| formula | case | theory | remark | E_2 + E_2 − EN (adsorbed clusters, N the total number of atoms) [eV] |
|---|---|---|---|---|
| Sb_n cluster (n = 4) on silylated α-cristobalite SiO₂(101) (OSiMe3 coverage 2.4 nm⁻², OH coverage 2.4 nm⁻²) | lowest-energy structure found, unreacted with the surface | rev-vdW-DF2 | the same calculation in r2SCAN+rVV10 missed its lab check; may include a change of the surface itself; includes a change of depth between the clusters | 2.87 |
| 4-atom Co cluster on the clean buckled-dimer Si(100)-p(2×2) surface | lowest-energy structure found, unreacted with the surface | r2SCAN+rVV10 | this method missed its lab check; an atom lies within the surface; rests on an intact structure that is metastable against reacting with the surface; its magnetic state differs between methods; the flat form isn't level | 2.00 |